Simulation summary

C substituting for N (next to 3 Ta and 3 Ti) in Ti3TaAl2N2 (P3m1) (1 in 8) was studied in HSE06, where its DOS near EF (about ±0.4 eV) equals 0.320 states/eV per atom.

A neutral iridium-site vacancy (4-fold site) in Ir2 Np1 Si2 (P4/nmm) (40 atoms per supercell) was studied in PBEsol (remark: not the ground state), where its DOS near EF (about ±0.4 eV) equals 1.647 states/eV per atom, its spin polarization near EF equals 67.53 %, its total spin magnetic moment of the cell equals 27.98 μ_B and its max. atomic spin moment ms equals 3.343 μ_B.

An antimony substitutional on germanium in Ge2 Hf1 Ta2 (P4/mbm) (on 1 of 12 sublattice sites) was studied in PBEsol, where its DOS near EF (about ±0.4 eV) equals 0.421 states/eV per atom.

Within PBEsol+SOC, half-Heusler HfRuSb is found to have a DOS near EF (about ±0.4 eV) of 1.038 states/eV per atom.

Within r2SCAN+SOC, neutral interstitial argon in F6 Nb1 Zn1 (P312) (24 atoms per supercell) is found to have a DOS near EF (about ±0.4 eV) of 0.543 states/eV per atom.

A neutral yttrium antisite on the palladium site (next to 4 Ca and 8 Pd) in Ca1 Pd6 Y1 (P4/mmm) (32 atoms per supercell) was studied in r2SCAN, where its DOS near EF (about ±0.4 eV) equals 0.389 states/eV per atom.

Within HSE06, Al2 Ir2 Mn1 Ni1 Ti2 (P4̄m2) is found to have a DOS near EF (about ±0.4 eV) of 0.240 states/eV per atom.

Within HSE06, B1 Cu2 Rh4 Sc2 (I4/mmm) is found to have a DOS near EF (about ±0.4 eV) of 0.196 states/eV per atom.

Within r2SCAN-L, Ni5SnSe2 (Fmmm) is found to have a DOS near EF (about ±0.4 eV) of 0.610 states/eV per atom.

Within SOGGA11, Co1 Rh1 Ti4 (P4/mmm) is found to have a DOS near EF (about ±0.4 eV) of 0.964 states/eV per atom.

BaPd2Bi3 (R-3m) was studied in r2SCAN+SOC, where its DOS near EF (about ±0.4 eV) equals 0.339 states/eV per atom.

Within optB88-vdW, Nb3 Ru1 Ta2 (Cmmm) is found to have a DOS near EF (about ±0.4 eV) of 0.770 states/eV per atom.

A neutral vanadium antisite on the niobium site (next to 12 Nb, 1 Pt and 1 V) in Nb6 Pt1 V1 (I4/mmm) (32 atoms per supercell) was studied in r2SCAN+SOC, where its DOS near EF (about ±0.4 eV) equals 0.899 states/eV per atom.

Within PBEsol, Ga substituting for Si (next to 3 Ge, 3 Mo, 2 Si and 1 Ta) in TaMo3Ge4Si4 (Pm) (25% Ga) is found to have a DOS near EF (about ±0.4 eV) of 0.397 states/eV per atom.

Within HSE06+D3(BJ), a neutral hafnium-site vacancy (next to 3 S and 3 Se) in Hf3 S5 Se5 Ta2 (P3m1) (45 atoms per supercell) is found to have a DOS near EF (about ±0.4 eV) of 0.277 states/eV per atom.

Within LDA, a neutral H interstitial in In13Bi3 (Amm2) (32-atom cell) is found to have a DOS near EF (about ±0.4 eV) of 0.456 states/eV per atom.

A neutral gold-site vacancy (site 4 of 5) in Au12 In1 Pd3 (P4/mmm) (32 atoms per supercell) was studied in r2SCAN, where its DOS near EF (about ±0.4 eV) equals 0.300 states/eV per atom.

A neutral zinc-site vacancy (next to 1 Au, 1 Sr and 12 Zn) in Au1 Sr1 Zn11 (P1̄) (26 atoms per supercell) was studied in HSE06, where its DOS near EF (about ±0.4 eV) equals 0.287 states/eV per atom.

As2 Cu5 Sb1 Se8 (P1) (near configuration) was studied in optPBE-vdW, where its DOS near EF (about ±0.4 eV) equals 0.430 states/eV per atom.

Zr substituting for Hf in HfTiNi2Ge4 (P4mm) (1 in 4) was studied in HSE06, where its DOS near EF (about ±0.4 eV) equals 0.447 states/eV per atom.

Within r2SCAN, a cobalt substitutional on nickel in Cu1 Ni1 Ti4 (P4/mmm) (on 1 of 4 sublattice sites) is found to have a DOS near EF (about ±0.4 eV) of 0.715 states/eV per atom.

Within HSE06, Ag5 Pt4 (I4/mmm) is found to have a DOS near EF (about ±0.4 eV) of 0.400 states/eV per atom.

Within r2SCAN, Ag2 O4 P1 (Fddd) is found to have a DOS near EF (about ±0.4 eV) of 0.334 states/eV per atom.

Within r2SCAN+rVV10, Al3 Cu2 Ni2 (R3m) is found to have a DOS near EF (about ±0.4 eV) of 0.521 states/eV per atom.